* Rh (Fm-3m), in compression along [100], other stresses relaxed: DFT (r2SCAN) d(Rh–Rh) of the most stretched bond at a compressive strain of 10% 2.799 Å